Simulation summary

Crystal; System; Theory; Remark; Built-in voltage (Φ_Bn,top − Φ_Bn,bottom)/q at D = 0 [V]
short-circuited RuAl(110)/Hf0.5Zr0.5O2(001)/RuAl(110) capacitor with a ferroelectric Pca2_1 film; 8 cation planes thick, ordered alloy, CsCl-type RuAl strained to fit the film, abrupt single-domain model, polarization counted from cubic fluorite, with 1 O removed for each outermost cation at its top interface; r2SCAN+rVV10; "not checked against measurements; such voltages were far off in lab checks, mostly with the wrong sign"; -0.74
a shorted capacitor of polar (Pca21) Hf0.5Zr0.5O2 (001) between Ti-ended TiN(111) electrodes; 8 cation planes thick, ordered alloy, rock-salt TiN strained to fit the film, abrupt single-domain model, polarization counted from cubic fluorite, with 1/2 O added for each outermost cation at its top interface; PBEsol on r2SCAN+rVV10 geometries; "not checked against measurements; electrons in the film probably pin an interface's barrier; such voltages were far off in lab checks, mostly with the wrong sign"; 0.02
(001)-oriented polar orthorhombic Hf0.5Zr0.5O2 (space group Pca2_1) between short-circuited (110)-oriented tungsten electrodes; 8 cation planes, ordered alloy, bcc W strained to fit the film, single-domain abrupt model, P vs cubic fluorite, top-interface electrode layer of Nb instead of W; r2SCAN+rVV10; "not checked against measurements; such voltages were far off in lab checks, mostly with the wrong sign"; -0.52